{"compound": "CdHgTe2", "space_group": "No. 156", "method": "PBEsol", "volume [Å³/atom]": 34.4}